## GaN (P63mc) with Sb on 6.25% of the N sites (2.7×10²¹ cm⁻³), periodic array of neutral dopants, at the undoped r2SCAN lattice, no spin-orbit coupling
LAK on r2SCAN geometries results
remark: not checked against measurements; the valence band edge is ill-defined
valence band edge shift due to doping (lowest split component): -0.205 eV
SW of the lowest VBM sublevel: 65 %
energy of the second-lowest VBM-derived level in the doped crystal relative to the undoped VBM: 2.191 eV
VBM spectral weight (second split component from the bottom): 18 %

## Ge (Fd-3m) with Cd on 3.12% of the Ge sites (1.4×10²¹ cm⁻³), periodic array of neutral dopants, at the undoped r2SCAN lattice, no spin-orbit coupling, conduction band edge taken at L
r2SCAN meta-GGA results
remark: not checked against measurements
valence band edge shift due to doping (lowest split component): -0.839 eV
SW of the lowest VBM sublevel: 18 %
energy of the second-lowest VBM-derived level in the doped crystal relative to the undoped VBM: 0.424 eV
VBM spectral weight (second split component from the bottom): 79 %

## β-Ga2O3:Tl (C2/m, [Tl] = 6.3×10²⁰ cm⁻³, on 1.67% of Ga sites), neutral impurity under periodic boundary conditions, site surrounded by 6 O, site-symmetry group m (C_s), cell held at the undoped r2SCAN lattice, without spin-orbit coupling
TASK on r2SCAN geometries results
remark: not checked against measurements; another form is close in energy, and other methods may prefer it
valence band edge shift due to doping (lowest split component): -0.130 eV
SW of the lowest VBM sublevel: 8 %
energy of the second-lowest VBM-derived level in the doped crystal relative to the undoped VBM: -0.058 eV
VBM spectral weight (second split component from the bottom): 7 %
change on doping of the energy of the third-lowest level split off the valence band edge: 0.015 eV
spectral weight of the third-lowest split valence-band-edge level: 81 %

## MgZnO2 (Pmc21) with Ge on 3.12% of the Zn sites (6.6×10²⁰ cm⁻³), ordered alloy, periodic array of neutral dopants, at the undoped r2SCAN lattice, site symmetry m, no spin-orbit coupling
r2SCAN meta-GGA results
remark: not checked against measurements; another form is close in energy, and other methods may prefer it
valence band edge shift due to doping (lowest split component): -0.210 eV
SW of the lowest VBM sublevel: 15 %
energy of the second-lowest VBM-derived level in the doped crystal relative to the undoped VBM: -0.031 eV
VBM spectral weight (second split component from the bottom): 44 %
change on doping of the energy of the third-lowest level split off the valence band edge: 0.112 eV
spectral weight of the third-lowest split valence-band-edge level: 34 %

## InGaZnO4 (R3m) with P on 11.1% of the In sites (1.4×10²¹ cm⁻³), crystal with Ga and Zn in separate layers, periodic array of neutral dopants, at the undoped r2SCAN lattice, site symmetry m, no spin-orbit coupling
LAK on r2SCAN geometries results
remark: not checked against measurements; another form is close in energy, and other methods may prefer it
valence band edge shift due to doping (lowest split component): -0.047 eV
SW of the lowest VBM sublevel: 14 %
energy of the second-lowest VBM-derived level in the doped crystal relative to the undoped VBM: 0.025 eV
VBM spectral weight (second split component from the bottom): 45 %
change on doping of the energy of the third-lowest level split off the valence band edge: 0.077 eV
spectral weight of the third-lowest split valence-band-edge level: 29 %

## Zn2SnO4 (P4122) with Sb on 12.5% of the Zn sites (3.1×10²¹ cm⁻³), periodic array of neutral dopants, site beside 4 O, at the undoped r2SCAN lattice, site symmetry 2, no spin-orbit coupling
HSE06 on r2SCAN geometries results
remark: not checked against measurements; its carriers are neither clearly free nor bound
valence band edge shift due to doping (lowest split component): -0.245 eV
SW of the lowest VBM sublevel: 22 %
energy of the second-lowest VBM-derived level in the doped crystal relative to the undoped VBM: -0.188 eV
VBM spectral weight (second split component from the bottom): 8 %
change on doping of the energy of the third-lowest level split off the valence band edge: 0.021 eV
spectral weight of the third-lowest split valence-band-edge level: 52 %